Calculated properties

SiO₂/Si(001) under 1.5% biaxial tension, Si atom (bonded to 4 Si at 2.36 to 2.63 Å; 2.1 Å from the defect's centre; 3.4 Å into the Si from the interface) at a Si vacancy (charge -1; spin moment 1 μB; 2.1 Å into the Si from the interface) in a stack by PBEsol ΔSCF on HSE06 geometries (remark: atoms' shifts narrowly missed their lab check; one small model of the interface; the mean of any spin-split line; atoms move off their sites; the frozen core made Si's shifts 12% too large in test molecules) => core-level Si 2p binding-energy shift (relative to the same atom without the defect) -0.78 eV
nitrided SiO₂ on the (112̄0) face of 4H-SiC, Si atom (bonded to 1 H at 1.75 Å and 4 C at 1.90 to 1.96 Å; bonded to the added H; 5.2 Å into the 4H-SiC from the interface) at interstitial H (charge -1; 3.8 Å into the 4H-SiC from the interface) in a stack by HSE06 ΔSCF (remark: atoms' shifts narrowly missed their lab check; one small model of the interface; the frozen core made Si's shifts 12% too large in test molecules) => core-level Si 2p binding-energy shift (relative to the same atom without the defect) -0.62 eV